First-principles data

* diamond-cubic Ge (No. 227), defect pair of a substitutional Sn dopant and a substitutional Sb dopant (Sn_Ge–Sb_Ge), at the measured lattice, charge +1, atom: Sn with 3 Ge at 2.58 Å and 1 Sb at 2.76 Å, part of the defect: PBEsol ΔSCF on r2SCAN geometries (remark: such values missed their lab check, which had only other elements; one k-point can split like atoms by about 0.3 eV) Sn 3d XPS chemical shift vs. Sn on the Ge site (q = 0) 0.39 eV
* alpha-SnO, Na substitutional on Sn (Na_Sn), charge -1, atom: Sn with 4 O at 2.16 to 2.28 Å, 3.4 Å from the defect: HSE06 ΔSCF on r2SCAN geometries (remark: such values missed their lab check, which had only other elements) Sn 3d binding energy shift with respect to the pristine bulk -0.37 eV